AgScBaS2Se (Cmcm)
functional: r2SCAN+rVV10
heat of formation: -1.8 eV/atom

Zr5IrGa2 intermetallic (I4/mmm)
functional: SevenNet-0 (machine-learned potential)
remark: doubtful: it relaxed to a cell whose proportions differ from the given one's by over 8%
heat of formation: -0.5 eV/atom

W2SnS5Te (Cm)
functional: r²SCAN
remark: doubtful: it includes the strain energy of another functional's geometry
heat of formation: -0.5 eV/atom

magnesium cadmium zinc sulfide MgCdZn4S6 (Cm)
functional: PBEsol
heat of formation: -0.9 eV/atom

RuCu2Al3 intermetallic (P4/mmm)
functional: HSE06
remark: doubtful: it includes the strain energy of another functional's geometry
heat of formation: -0.5 eV/atom

Ba3In2Bi4 intermetallic (C2/m)
functional: PBEsol
heat of formation: -0.7 eV/atom

calcium magnesium oxide Ca2MgO3 (Immm)
functional: rMS-RPBEl
remark: doubtful: it includes the strain energy of another functional's geometry
heat of formation: -2.6 eV/atom

Ti8Mo4NiRh3 (Pm-3m)
functional: r²SCAN
heat of formation: -0.5 eV/atom

PdYBC (P4/nmm)
functional: HSE06
remark: doubtful: it includes the strain energy of another functional's geometry
heat of formation: -0.6 eV/atom

V6IrAu intermetallic (Pm-3)
functional: r2SCAN+SOC
heat of formation: -0.3 eV/atom

AlAgSeS (I212121)
functional: HSE06
heat of formation: -0.8 eV/atom

NbZr5BC4 (C2/m)
functional: HSE06
heat of formation: -0.9 eV/atom

TiHf2Se2Te4 (C2/m)
functional: HSE06+D3(BJ)
remark: doubtful: it includes the strain energy of another functional's geometry
heat of formation: -1.1 eV/atom

V3Ir5 intermetallic (Amm2)
functional: revTPSS
remark: doubtful: it includes the strain energy of another functional's geometry
heat of formation: -0.5 eV/atom

MgIrCoAl intermetallic (F-43m)
functional: HSE06
remark: doubtful: it includes the strain energy of another functional's geometry
heat of formation: -0.5 eV/atom

cesium selenite (P-3m1)
functional: r²SCAN
heat of formation: -1.6 eV/atom

ordered NiGa0.8Al0.2 (P4/mmm)
functional: SevenNet-0 (machine-learned potential)
remark: doubtful: it relaxed to a cell whose proportions differ from the given one's by over 8%
heat of formation: -0.4 eV/atom

ordered Ba2HgAs0.5P1.5 (Cm)
functional: MS1
remark: doubtful: it includes the strain energy of another functional's geometry
heat of formation: -1.0 eV/atom

Cs3ScF6 (Fm-3m)
functional: MS0
heat of formation: -3.4 eV/atom

Cr2Y2CSi2 (C2/m)
functional: PBEsol
heat of formation: -0.6 eV/atom

Bi5SbS3Te6 (Cm)
functional: r2SCAN+D3(BJ)
heat of formation: -0.3 eV/atom

Cu2GeO3 (Cc)
functional: MACE-MPA-0 (machine-learned potential)
heat of formation: -1.0 eV/atom

ordered In0.25Al0.25Ga0.5P0.75Sb0.25 (Pm)
functional: r²SCAN
heat of formation: -0.4 eV/atom

PdBaSbO6 (P312)
functional: MACE-MPA-0 (machine-learned potential)
heat of formation: -1.5 eV/atom